Task: estimate the GGA-PBEsol result for cubic HfSb (P2₁3, No. 198).
Answer: Voigt-Reuss-Hill Poisson ratio ν_VRH 0.273, polycrystalline longitudinal sound velocity 4.236 km s⁻¹, polycrystalline transverse sound velocity 2.369 km s⁻¹ and Debye temperature ΘD from the average sound velocity 282.3 K

Task: estimate the vdW-DF-cx result for monoclinic ZrTi₂Se₆ (C2/m, No. 12).
Answer: N(E) within ~0.2 eV of EF 0.203 states/eV per atom